DFT results

Pd2SrRaO6 (P3m1) by DFT (LDA) => average high-frequency dielectric constant 5.613, direction-averaged n(0) 2.369
SnThK2S4 (P2/m) by DFT-PBEsol => average high-frequency dielectric constant 6.090, direction-averaged n(0) 2.468
Ag4Cl3Br (Pm-3m) by DFT-r2SCAN => average high-frequency dielectric constant 4.692, direction-averaged n(0) 2.166, refractive index difference n_e − n_o 0.000
CuKCl2 (I-42d) by AM05+U => average high-frequency dielectric constant 3.097, direction-averaged n(0) 1.760
Tl2KNaBr4 (Cmmm) by DFT-PBEsol => average high-frequency dielectric constant 4.247, direction-averaged n(0) 2.061
PdRb2F2IBr (Pm) by DFT-r2SCAN (remark: doubtful) => average high-frequency dielectric constant 3.140, direction-averaged n(0) 1.772
ZrHfO4 (Pc) by r2SCAN+D3(BJ)-ATM => average high-frequency dielectric constant 4.871, direction-averaged n(0) 2.207
Na2HgSnSSe3 (Cm) by DFT-PBEsol (remark: doubtful) => average high-frequency dielectric constant 6.176, direction-averaged n(0) 2.485
AsSeI (P3m1) by HLE16 => average high-frequency dielectric constant 11.85, direction-averaged n(0) 3.442
Rb2AsCl5 (I4mm) by PBEsol+D3(BJ) => average high-frequency dielectric constant 2.979, direction-averaged n(0) 1.726, refractive index difference n_e − n_o -0.165
TlNa2KCl4 (P2/m) by DFT-PBEsol => average high-frequency dielectric constant 3.020, direction-averaged n(0) 1.738
NbLaCa2O6 (R3), external pressure of 16 GPa by AM05 => average high-frequency dielectric constant 4.722, direction-averaged n(0) 2.173, refractive index difference n_e − n_o -0.077